crystal & space group & theory & volume [Å³ per atom] \\
\hline
TaSiCSn & Pmm2 & DFT (PBE) & 17 \\
RuSi2 & Fm-3m & DFT (PBEsol) & 15 \\